According to hybrid DFT (HSE06), the point defect Au_i in 4H-silicon carbide (4H polytype, charge 0, spin 1/2, about C1 symmetry, nucleus: Si with 4 C at 1.81 to 1.90 Å, 2.69 Å from the atom with the most spin) (remark: this charge is never the stable one) has a Voronoi atomic spin population ρ of 0.044 electrons, a s-projected spin magnetization within the atom's PAW sphere of 0.002 electrons, a N_p↑ − N_p↓ in the atom's PAW sphere of -0.001 electrons and a d-orbital spin population in the atom's PAW sphere of 0.012 electrons.
At the PBEsol on HSE06 geometries level, the point defect Se_O in monoclinic hafnium dioxide (charge -1, spin 1/2, on the O site with 3 Hf at a mean 2.08 Å, about C1 symmetry, nucleus: Hf with 7 O at 2.05 to 2.27 Å, 5.53 Å from the atom with the most spin) shows a Voronoi atomic spin population ρ of 0.009 electrons.
According to hybrid DFT (HSE06), a nearest-neighbor O_i–Si_Zr pair in monoclinic zirconium oxide (P21/c, #14) (charge +1, spin 1/2, about C1 symmetry, nucleus: Zr with 7 O at 2.06 to 2.25 Å, 3.01 Å from the atom with the most spin) has a Voronoi atomic spin population ρ of 0.002 electrons, a s-projected spin magnetization within the atom's PAW sphere of 0.001 electrons, a N_p↑ − N_p↓ in the atom's PAW sphere of 0.001 electrons and a d-orbital spin population in the atom's PAW sphere of -0.001 electrons.
At the hybrid DFT (HSE06) level, a nearest-neighbor Ti_Hf–C_O pair in ordered Hf0.5Zr0.5O2 (Pc, #7) (polar orthorhombic phase, Hf and Zr in alternate (001) planes, charge +1, spin 1/2, on the O site with 2 Hf and 1 Zr at a mean 2.11 Å, about C1 symmetry, nucleus: Zr with 6 O at 2.03 to 2.28 Å and 1 C at 2.59 Å, 2.59 Å from the atom with the most spin) (remark: this charge is never the stable one) shows a Voronoi atomic spin population ρ of 0.087 electrons, a s-projected spin magnetization within the atom's PAW sphere of 0.015 electrons, a N_p↑ − N_p↓ in the atom's PAW sphere of 0.005 electrons, a d-orbital spin population in the atom's PAW sphere of 0.045 electrons and an atomic f spin population ρ_f (PAW sphere) of 0.001 electrons.